DFT results

r²SCAN run on MnPtBe2 [Fm-3m] finished: maximum magnetic moment on an individual atom = 3.49 Bohr magnetons, saturation magnetic polarisation J_s = 0.92 T, Fermi-level spin polarization magnitude = 38 %, ferromagnetic stabilization energy relative to the lowest competing magnetic order = 172 meV per magnetic atom
r²SCAN run on Mn₃Co₂ [R3̄m, no. 166] finished: maximum magnetic moment on an individual atom = 3.41 Bohr magnetons, saturation magnetic polarisation J_s = 0.00 T, Fermi-level spin polarization magnitude = 0.00 %, ferromagnetic stabilization energy relative to the lowest competing magnetic order = -64 meV per magnetic atom
r²SCAN run on Cd₁₅IrO₈Te₈ [P1, no. 1] finished: maximum magnetic moment on an individual atom = 0.32 Bohr magnetons, saturation magnetic polarisation J_s = 0.00 T, ferromagnetic stabilization energy relative to the lowest competing magnetic order = -6 meV per magnetic atom
r²SCAN run on α-MnMoO₄ [C2/m, no. 12] finished: maximum magnetic moment on an individual atom = 4.07 Bohr magnetons, saturation magnetic polarisation J_s = 0.00 T, ferromagnetic stabilization energy relative to the lowest competing magnetic order = -13 meV per magnetic atom
r²SCAN run on Co₉Si₄B₂ [I4̄2m, no. 121] finished: maximum magnetic moment on an individual atom = 0.85 Bohr magnetons, saturation magnetic polarisation J_s = 0.50 T, Fermi-level spin polarization magnitude = 17 %, ferromagnetic stabilization energy relative to the lowest competing magnetic order = 44 meV per magnetic atom
r²SCAN run on BaPt₂O₆ [P3̄1m, no. 162] finished: maximum magnetic moment on an individual atom = 0.31 Bohr magnetons, saturation magnetic polarisation J_s = 0.00 T, Fermi-level spin polarization magnitude = 0.00 %, ferromagnetic stabilization energy relative to the lowest competing magnetic order = -6 meV per magnetic atom
r2SCAN+rVV10 run on La₂FeN₃ [Immm, no. 71] finished: maximum magnetic moment on an individual atom = 2.32 Bohr magnetons, saturation magnetic polarisation J_s = 0.00 T, ferromagnetic stabilization energy relative to the lowest competing magnetic order = -153 meV per magnetic atom
r2SCAN+U+rVV10 run on ZnMnTeO₆ [P312, no. 149] finished: maximum magnetic moment on an individual atom = 2.58 Bohr magnetons, saturation magnetic polarisation J_s = 0.00 T, ferromagnetic stabilization energy relative to the lowest competing magnetic order = -2 meV per magnetic atom
r2SCAN+U run on Cs₄MnF₆ [R3̄c, no. 167] (remark: the magnetic order is undecided) finished: maximum magnetic moment on an individual atom = 4.29 Bohr magnetons, saturation magnetic polarisation J_s = 0.23 T, ferromagnetic stabilization energy relative to the lowest competing magnetic order = 0.0 meV per magnetic atom
r2SCAN+U run on Ni₃(BO₃)₂ [Pnnm, no. 58] finished: maximum magnetic moment on an individual atom = 1.71 Bohr magnetons, saturation magnetic polarisation J_s = 0.00 T, ferromagnetic stabilization energy relative to the lowest competing magnetic order = -5 meV per magnetic atom
r2SCAN+rVV10 run on Cd11Zn4TaTe16 [Cm] (remark: the magnetic order is undecided) finished: maximum magnetic moment on an individual atom = 1.48 Bohr magnetons, saturation magnetic polarisation J_s = 0.03 T, ferromagnetic stabilization energy relative to the lowest competing magnetic order = 0.0 meV per magnetic atom
r2SCAN+rVV10 run on NiV₉O₁₅ [P1̄, no. 2] (remark: the magnetic order is undecided) finished: maximum magnetic moment on an individual atom = 1.49 Bohr magnetons, saturation magnetic polarisation J_s = 0.71 T, ferromagnetic stabilization energy relative to the lowest competing magnetic order = -23 meV per magnetic atom